amorphous InGaZnO4, O vacancy (charge +1; the missing O was bonded to 2 In, 1 Ga and 1 Zn; nearest metals In at 2.1 Å, In at 2.2 Å, Ga at 2.4 Å, Zn at 2.5 Å and In at 3.2 Å); HSE06 on r2SCAN geometries (remark: not checked against measurements; a learned potential made the glass; this form is never the stable one in HSE06); standard deviation of the whole ESR pattern from In, Ga and H hyperfine splittings 310.4 mT; standard deviation of the whole ESR pattern from In, Ga and H hyperfine splittings (without the nucleus that adds most) 146.1 mT; participation ratio of the spin (as a share of a cell of about 170 atoms) 0.053